Computed values

amorphous InGaZnO4 generated with a cooling rate of 270 K/ps, O atom (bonded to 3 In and 1 Ga; 2.83 Å from the defect) at an O vacancy (charge 0; the missing O was bonded to 2 In and 1 Ga; nearest metals Ga at 1.6 Å, In at 1.7 Å, In at 2.5 Å, In at 3.5 Å and In at 3.5 Å) by DFT-r2SCAN (remark: such values missed their lab check; a learned potential made the glass) -> nuclear quadrupole coupling constant C_Q of ¹⁷O -2.82 MHz, ηQ 0.69